Calculations on the (010) surface of PdNiSi2 in Pmn21 (16.1 Å film) with DFT (r2SCAN) yield a WF of 4.9 eV.
With r²SCAN+rVV10, we obtain for the WCoCuAl (110) surface in P4mm (film 5.9 angstroms in thickness) (remark: doubtful) a WF of 4.7 eV.